DFT results

| crystal | symmetry | case | functional | remark | result |
|---|---|---|---|---|---|
| diamond cubic Si | Fd-3m | interstitial H, in its lowest form at each charge | DFT-r2SCAN | - | trap level Et − Ev (+/−) 0.55 eV; pressure coefficient of ε(+1/-1) − EV -28 meV/GPa; pressure derivative of the (+1/-1) level depth below the conduction-band minimum 10 meV/GPa |
| sinoite (disilicon dinitride oxide) | - | Sc atom occupying a Si lattice site (Sc(Si)) | DD-RSH-CAM | less sure for a partly filled d or f shell; a lower state may be missing; the host's gap may be too wide; this method missed its lab check | trap level Et − Ev (+/0) 1.19 eV; trap depth Ec − Et (+/0) 6.92 eV; trap level Et − Ev (0/−) 1.92 eV; trap depth Ec − Et (0/−) 6.19 eV; trap level Et − Ev (−/3−) 7.37 eV; trap depth Ec − Et (−/3−) 0.74 eV |
| substitutional Sb on the Se site in freestanding 2H-MoSe₂ monolayer | - | - | r2SCAN+rVV10+SOC | such values missed their lab check | trap level Et − Ev (+/0) -0.30 eV; trap depth Ec − Et (+/0) 1.76 eV; (+1/0) transition level referenced to vacuum -5.78 eV; trap level Et − Ev (0/−) 0.49 eV; trap depth Ec − Et (0/−) 0.97 eV; (0/-1) transition level referenced to vacuum -4.99 eV |
| 4H-carborundum | P6₃mc, No. 186 | Pd in an interstitial position (Pdᵢ) | DD-RSH-CAM | a lower state may be missing; less sure for a partly filled d or f shell; this method missed its lab check | trap level Et − Ev (2+/+) 0.30 eV; trap depth Ec − Et (2+/+) 3.03 eV; trap level Et − Ev (+/0) 1.05 eV; trap depth Ec − Et (+/0) 2.28 eV |
| monoclinic ZrO2 | P21/c | interstitial P | r2SCAN with HSE06 band edges | a lower state may be missing; the host's gap may be too narrow | trap level Et − Ev (3+/+) 3.05 eV; trap depth Ec − Et (3+/+) 2.15 eV; trap level Et − Ev (+/−) 4.01 eV; trap depth Ec − Et (+/−) 1.19 eV; trap level Et − Ev (−/3−) 4.26 eV; trap depth Ec − Et (−/3−) 0.95 eV |
| zircon (ZrSiO₄) | - | N atom occupying an O lattice site (N(O)), charge-state-specific ground-state geometry | DFT-HSE06 | not checked against measurements | trap level Et − Ev (0/−) 2.49 eV; pressure coefficient of ε(0/-1) − EV 5 meV/GPa; pressure derivative of the (0/-1) level depth below the conduction-band minimum 23 meV/GPa |
| HfO2 | Pca21 | interstitial Ni | G0W0 from r2SCAN + r2SCAN relaxation energies | a lower state may be missing; less sure for a partly filled d or f shell; an unsure finite-size correction; the carriers may be the host's own; a charge may not be stable; the host's gap may be too narrow; not converged with the cell's size; not checked against measurements | trap level Et − Ev (4+/3+) 0.73 eV |
| ordered Hf₀.₅Zr₀.₅O₂ | Cmmm, No. 65 | Ti in an interstitial position (Tiᵢ) | DD-RSH-CAM | a lower state may be missing; less sure for a partly filled d or f shell; this method missed its lab check | trap level Et − Ev (+/−) 5.94 eV; trap depth Ec − Et (+/−) 0.51 eV |
| 3R-MoS2 | R3m | interstitial Ru | DD-RSH-CAM | a lower state may be missing; less sure for a partly filled d or f shell; a charge may not be stable; this method missed its lab check | trap level Et − Ev (−/2−) 1.18 eV; trap depth Ec − Et (−/2−) 0.20 eV |
| gallium(III) arsenide | - | N–vacancy complex (N(As)–v(As)), charge-state-specific ground-state geometry | DFT-HSE06 | - | trap level Et − Ev (3+/+) 0.12 eV |
| ZnTe | F-43m | B on Te's site | G0W0 from r2SCAN + r2SCAN+rVV10 relaxation energies | spin-orbit coupling matters here, and is left out; not converged with the cell's size; not checked against measurements | trap level Et − Ev (−/2−) 1.29 eV |
| indium gallium zinc oxide | P2/m, No. 10 | Pt atom occupying a Ga lattice site (Pt(Ga)), cation-ordered supercell, global-minimum configuration found per charge state | DFT-HSE06 | not checked against measurements | trap level Et − Ev (0/−) 2.44 eV; pressure coefficient of ε(0/-1) − EV 10 meV/GPa; pressure derivative of the (0/-1) level depth below the conduction-band minimum 13 meV/GPa |